First-principles data

Bi6TeSe5 (space group P3m1) | r2SCAN+rVV10 (remark: doubtful: it includes the strain energy of another functional's geometry) | ΔEf -0.33 eV atom⁻¹